Simulation summary

CsCl-type LaAg (Pm-3m, no. 221) by LDA → lattice constant a 3.706 Å; vs expt.: a = 3.79 Å (CsCl type)
chalcopyrite copper gallium ditelluride by PBE0 → lattice constant a 6.059 Å, lattice constant c 12.012 Å; vs expt.: a = 6.013, c = 11.93 Å (chalcopyrite, 298 K)